DFT results

RbLiO6 (C2/m); r2SCAN; theoretical density: 2.814 g/cm^3; avg. NN distance rNN: 1.591 angstrom; a-axis lattice constant: 6.189 angstrom; cell parameter along the b axis: 5.493 angstrom; unit-cell edge length c: 6.559 angstrom; conventional unit-cell parameter β: 94.29 °
Cu5Hg (Cmmm, orthorhombic); r2SCAN; Debye temperature from elastic constants: 272.9 K
InOSc2 (R-3m, rhombohedral); MACE-MPA-0 (machine-learned potential); elastic constant C44: 49.48 GPa; Hill-averaged Poisson ratio: 0.278; longitudinal acoustic velocity (polycrystalline average): 5.589 km s⁻¹; isotropic aggregate VS: 3.099 km s⁻¹; Debye temperature from elastic constants: 399.1 K
Al2Ti (I41/amd, tetragonal), (001) plane strained biaxially by +3%, remaining dimensions unchanged; r2SCAN; near-Fermi-level density of states (DOS, window half-width ≈ 0.4 eV): 0.439 states/eV per atom; E_strained − E_unstrained: 23.07 meV/atom; avg. in-plane stress (+ = tension): 7.488 GPa